DFT results

Calculations on an As-on-O substitution in baddeleyite (ZrO2) (O site (3 × Zr, 2.05–2.16 Å), q = +1) with DFT-r2SCAN (remark: such values missed their lab check, which had only other elements) yield an initial-state Zr 3d core-level binding-energy shift relative to the perfect crystal (single atom 2.4 Å from the defect center, lower value of the 2 inequivalent sites at that distance) of -0.24 eV, an initial-state Zr 3d core-level binding energy shift relative to the pristine crystal for an atom 2.4 Å from the defect center (higher value of 2 inequivalent site types at that distance) of -0.09 eV, an initial-state ΔBE(Zr 3d) vs. defect-free crystal (single atom at r = 2.5 Å from defect center) of 0.39 eV, an initial-state ΔBE(Zr 3d) vs. defect-free crystal (single atom at r = 3.2 Å from defect center) of 0.02 eV and an initial-state ΔBE(Zr 3d) vs. defect-free crystal (single atom at r = 4.4 Å from defect center) of 0.34 eV.
Calculations on a Si-on-Hf substitution in HfZrO4 [No. 7] (defect with net charge 0 in the polar orthorhombic polymorph, (001) planes occupied alternately by hafnium and zirconium) with DFT-r2SCAN (remark: such values missed their lab check, which had only other elements) yield an initial-state ΔBE(Zr 3d) vs. defect-free crystal (single atom at r = 3.4 Å from defect center) of 0.28 eV, an initial-state ΔBE(Hf 4f) vs. defect-free crystal (single atom at r = 3.4 Å from defect center) of 0.15 eV, an initial-state Zr 3d core-level binding-energy shift relative to the perfect crystal (single atom 3.5 Å from the defect center, lower value of the 2 inequivalent sites at that distance) of -0.03 eV, an initial-state Zr 3d core-level binding energy shift relative to the pristine crystal for an atom 3.5 Å from the defect center (higher value of 2 inequivalent site types at that distance) of 0.21 eV, an initial-state Zr 3d core-level binding-energy shift relative to the perfect crystal (single atom 3.9 Å from the defect center, lower value of the 2 inequivalent sites at that distance) of -0.34 eV and an initial-state Zr 3d core-level binding energy shift relative to the pristine crystal for an atom 3.9 Å from the defect center (higher value of 2 inequivalent site types at that distance) of -0.20 eV.